Compound & Case & Method & Remark & Length of the hop over the barrier [Å] & Largest net move of an atom of the glass in the hop over the barrier [Å] & Barrier of that single hop from its shallower side (at coarser settings) [eV] & Barrier of that single hop from its deeper side (at coarser settings) [eV] \\
\hline
Na$_{2}$Si$_{2}$O$_{5}$ glass & one H2 molecule, at one cell's bottleneck, in a ring of 2 Na, 5 Si and 7 O atoms, centred 1.1 Å from the nearest atom of the undisturbed glass, closest contact H to O 2.15 Å & r2SCAN+rVV10 & a learned potential made the glass; bonds of the glass change; one of the path's saddles is unconfirmed, so the barrier may be too low & 2.9 & 0.2 & 0.13 & 0.27 \\